AlCl₂I adsorbed on the Al/Co-terminated CoAl(110) surface was studied in rev-vdW-DF2 (remark: a pose with a barely broken bond is lower; some starts fell apart, so it may be short-lived), where its shortest bond from adsorbate Al to surface Co equals 2.31 Å, its shortest bond from adsorbate Al to surface Al equals 2.98 Å, its shortest bond from adsorbate Cl to surface Al equals 2.75 Å, its shortest bond from adsorbate I to surface Co equals 2.62 Å, its longest Al-Cl bond length within the adsorbate equals 2.21 Å and its Al-I bond length within the adsorbate equals 2.84 Å.